Simulation summary

* argutite (GeO₂), diffusion of the Sn_{Ge}-v_{Ge} complex, path: the lowest for long-range travel along one line, charge -4: DFT (PBEsol) (remark: a rival form or path lies close; not checked against measurements) pressure derivative of the migration barrier, dE_m/dP 0.1 Å^3, strain derivative of the migration barrier for biaxial strain in the (001) plane (tensile positive) -2 meV/%, smallest signed change in migration barrier per unit tensile strain over all orientations, uniaxial stress along [100] -108 meV/%, upper limit over orientations of the slope of hopping barrier versus tensile strain, uniaxial loading along [100] 107 meV/%